Crystal	Case	Functional	Remark	Minimum H-Ta distance from the solute [Å]	Minimum H-Al distance from the solute [Å]	QTAIM charge of the H solute [e]	Site volume of the H solute from Voronoi tessellation [Å^3]
interstitial H at the coincidence heterointerface joining Al-terminated θ-phase CuAl2(001) to Ta-terminated WC-structured TaN(0001)	preferred site, area per solute 1.08 nm², surface cell ratio 3:15, relative rotation 15°, residual TaN strain 0.1% / -3.7%	DFT (r2SCAN)	an idealized interface, with no sites tried inside the TaN	1.93	2.18	-0.77	9.0